DFT results

IrGaO4 in No. 14; DFT-r2SCAN; energy of formation -1.35 eV per atom